Calculated properties

MACE-MPA-0 (machine-learned potential) predicts that Ga2In2AsP2Sb in P2 (+2% biaxial strain in the (100) plane, other dimensions held) has a lowest optical phonon at the zone centre (negative if imaginary) of 58.55 cm⁻¹.